Computed values

D022 VPt3 [I4/mmm] (-2% uniaxial strain along [001]) was studied in r2SCAN, where its mean transverse strain ε_trans equals 0.707 %.
Ta₂Mo₂CN₃ [P3m1] (under uniaxial strain of +0.5% in the [0001] direction) was studied in r2SCAN, where its mean transverse strain ε_trans equals -0.120 %.
ordered Si₀.₅Sn₀.₅ [P-3m1] (under uniaxial strain of -1% in the [11-20] direction) was studied in HSE06, where its mean transverse strain ε_trans equals 0.205 %.
Within r2SCAN, CoNi₂InSb [P-6m2] (under uniaxial strain of -1.5% in the [1-100] direction) is found to have a mean transverse strain ε_trans of 0.546 %.